Simulation summary

[optPBE-vdW] Cu₈Se in #139, (100) face, 11.7 Å film (remark: doubtful): DOS near EF (about ±0.2 eV) = 0.273 states/eV per atom
[HISS+SOC] WNiAl in #65, (100) face, 8.1 Å film: DOS near EF (about ±0.2 eV) = 0.457 states/eV per atom
[vdW-DF-cx] Pt₂Pd₃Zn₂, (100)-oriented film, about 13 Å thick (on the ordered crystal's own axes) (remark: doubtful: the average over energy may be far from the value at the Fermi level itself, and can even change the other way): DOS near EF (about ±0.2 eV) = 0.779 states/eV per atom
[HSE12s] Sc3Ga, (10-10) film, about 11 Å thick, with Ti for the outermost Sc: DOS near EF (about ±0.2 eV) = 0.453 states/eV per atom, electron spin polarization in an energy window around EF = -17.48 %, largest atomic spin magnetic moment = 1.798 μ_B
[HISS] Ta₂WMn in #225, (110) face, 8.8 Å film: DOS near EF (about ±0.2 eV) = 0.538 states/eV per atom, electron spin polarization in an energy window around EF = -25.04 %, largest atomic spin magnetic moment = 4.071 μ_B
[r²SCAN] Mn₂Pd₃Au₆ in #12, (001) face, 9.8 Å film: DOS near EF (about ±0.2 eV) = 0.289 states/eV per atom, electron spin polarization in an energy window around EF = -5.45 %, largest atomic spin magnetic moment = 4.318 μ_B
[GGA-PBEsol] Ti₆MoCu in #139, (100) face, 10.7 Å film: DOS near EF (about ±0.2 eV) = 1.198 states/eV per atom
[N12] Sc₃ZnAl₂ in #123, (110) face, 9.3 Å film: DOS near EF (about ±0.2 eV) = 0.780 states/eV per atom
[HSE12s] selenium, (001)-oriented film, about 11 Å thick, with Te for the outermost Se (remark: doubtful: the cells may differ in a second way, such as a distortion that only some of them made, so their differences needn't come from the stated change): DOS near EF (about ±0.2 eV) = 0.274 states/eV per atom
[r²SCAN] La₃Ag₂Zn in #123, (101) face, 10.6 Å film (remark: doubtful): DOS near EF (about ±0.2 eV) = 1.038 states/eV per atom
[GGA-PBEsol] Ti₂W₃ in #166: DOS near EF (about ±0.2 eV) = 1.123 states/eV per atom
[optB86b-vdW] Zr₂Ge in #189: DOS near EF (about ±0.2 eV) = 0.685 states/eV per atom
[HSE] Ag₈Cu, (100)-oriented film, about 9 Å thick ({731} on the underlying cubic axes), with Zn for the outermost Ag: DOS near EF (about ±0.2 eV) = 0.234 states/eV per atom
[HSE] YRh₂B₂C in #139: DOS near EF (about ±0.2 eV) = 0.214 states/eV per atom
[r²SCAN] La₂Rh₂Pd in #127, (101) face, 5.1 Å film: DOS near EF (about ±0.2 eV) = 0.517 states/eV per atom
[vdW-DF] RuIn₃, (100)-oriented film, about 10 Å thick, with Tl for the outermost In: DOS near EF (about ±0.2 eV) = 0.772 states/eV per atom, electron spin polarization in an energy window around EF = 2.78 %, largest atomic spin magnetic moment = 0.301 μ_B
[r²SCAN] AuO in #15, (001) face, 10.2 Å film: DOS near EF (about ±0.2 eV) = 0.700 states/eV per atom
[GGA-PBEsol] ZnIr₂Sn₂ in #164, (101̄0) face, 11.3 Å film: DOS near EF (about ±0.2 eV) = 0.466 states/eV per atom
[r²SCAN] NbPtCu, (11-20) film, about 9 Å thick, with Mn for the outermost Cu: DOS near EF (about ±0.2 eV) = 0.823 states/eV per atom, electron spin polarization in an energy window around EF = -3.20 %, largest atomic spin magnetic moment = 4.012 μ_B
[r²SCAN] Nb₂VW in #225, (110) face, 6.7 Å film: DOS near EF (about ±0.2 eV) = 1.212 states/eV per atom
[HISS+SOC] SrAu₂Al₂, (100)-oriented film, about 9 Å thick (on the ordered crystal's own axes), with In for the outermost Al: DOS near EF (about ±0.2 eV) = 0.441 states/eV per atom
[SCAN+rVV10] ZrIr₆Al₅ in #65, (010) face, 12.5 Å film: DOS near EF (about ±0.2 eV) = 0.541 states/eV per atom
[HSE] Sc₄Pd₂Ag in #166, (0001) face, 22.2 Å film: DOS near EF (about ±0.2 eV) = 0.676 states/eV per atom
[GGA-PBEsol] FeRhPd in #129, (110) face, 3.8 Å film (remark: doubtful): DOS near EF (about ±0.2 eV) = 1.514 states/eV per atom
[HISS] Co₃CuAl₂ in #99: DOS near EF (about ±0.2 eV) = 0.226 states/eV per atom, electron spin polarization in an energy window around EF = -9.50 %, largest atomic spin magnetic moment = 1.821 μ_B
[HSE] TaMoS₃Te in #10, 2D form, 2 layers: DOS near EF (about ±0.2 eV) = 0.348 states/eV per atom
[r²SCAN+D3(BJ)+SOC] Pt₃Sn in #194, (0001) face, 4.6 Å film: DOS near EF (about ±0.2 eV) = 0.994 states/eV per atom
[SOGGA] Sc₂AgGa in #123, (110) face, 7.0 Å film: DOS near EF (about ±0.2 eV) = 1.085 states/eV per atom
[HSE] V₄MoIr₅ in #123, (110) face, 3.9 Å film (remark: doubtful): DOS near EF (about ±0.2 eV) = 0.760 states/eV per atom
[r²SCAN+SOC] Nb₅Pd₂ in #139, (100) face, 8.2 Å film: DOS near EF (about ±0.2 eV) = 1.007 states/eV per atom
[GGA-PBEsol] Ca₂BiAs in #123, (110) face, 12.5 Å film: DOS near EF (about ±0.2 eV) = 0.501 states/eV per atom
[r²SCAN+rVV10] W7Co6 in R-3m, (10-11) surface, 12.2 Å film: DOS near EF (about ±0.2 eV) = 0.937 states/eV per atom